Calculations on NaOCN (R3m) with HSE06 yield a calculated bandgap of 6.00 eV. Calculations on rhombohedral barium mercury oxide Ba₂HgO₃ (R-3m) with HSE06 yield a calculated bandgap of 3.56 eV. Calculations on trigonal Ta₂CTe₂ (P3m1) with vdW-DF-cx yield a calculated bandgap of 0.00 eV. Calculations on triclinic Ba₁₅CaTe₈O₄₀ (P1) with r2SCANh yield a calculated bandgap of 4.28 eV. Calculations on tetragonal copper mercury indium sulfide CuHg₂InS₄ (I-4) with HSE06 yield a calculated bandgap of 0.69 eV. With HSE06, we obtain for monoclinic sodium aluminum telluride NaAlTe₃ (P2₁/c) a calculated bandgap of 1.67 eV. With HSE06, we obtain for orthorhombic cesium potassium lead chloride CsKPb₂Cl₆ (Amm2) a calculated bandgap of 3.19 eV. Calculations on BiTiNbO6 (P1) with HSE06 yield a calculated bandgap of 3.73 eV.